Computed values

| Crystal | Symmetry | Method | Remark | Result | expt. |
|---|---|---|---|---|---|
| orthorhombic Y₂NiRh₂Si₃ | #38 | r2SCAN | - | imaginary part of the dielectric constant due to interband transitions at 3 eV 8.5; imaginary part of the dielectric constant due to interband transitions at 5 eV 8.1 | - |
| monoclinic KH₂PO₄ | #14 | r2SCAN | - | bulk-to-shear modulus ratio 1.93; vl 4.35 km s⁻¹; vt 2.41 km s⁻¹; average elastic wave velocity vm 2.69 km s⁻¹; T_Debye 349 K; minimum lattice thermal conductivity 0.97 W/(m·K) | KH2PO4 (I-42d): longitudinal speed of sound 5.5 km/s, Debye temperature 237 K (from elastic constants) |
| tetragonal Y₃NbPd₁₂ | #123 | r2SCAN | - | interband ε2 averaged over 800–2500 nm 18 | - |
| monoclinic C₁₅H₈F₃NO₂ | #9 | r2SCAN+rVV10 shifted to the HSE06 gap | - | refractive index at 589 nm for light polarized along c 1.61; index of refraction for b-polarized light (589 nm) 1.87; refractive index n at 589 nm for polarisation normal to (100) 1.98 | - |
| tetragonal Cu₂ZnAlSe₄ | #121 | r2SCAN | - | 400–700 nm absorption cross section per volume of a sphere in water in the small-particle limit 2.1 μm²/μm³; 700–1350 nm absorption cross section per volume of a sphere in water in the small-particle limit 18 μm²/μm³ | - |
| triclinic C₆H₁₂K₂MnN₈O₁₆ | #2 | r2SCAN+U+rVV10 | - | m(Mn) 4.24 μ_B | - |
| orthorhombic LaMg₂Ni | #63 | r2SCAN | metallic, and in good metals electrons carry most of the heat | carrier thermal conductivity at 300 K according to the Wiedemann–Franz law 13 W/(m·K); bulk-to-shear modulus ratio 3.03; vl 4.10 km s⁻¹; vt 1.96 km s⁻¹; average elastic wave velocity vm 2.21 km s⁻¹; T_Debye 233 K; minimum lattice thermal conductivity 0.56 W/(m·K) | - |
| Cu6AuGa2 | Immm | r2SCAN | - | ΔEf -0.04 eV atom⁻¹ | - |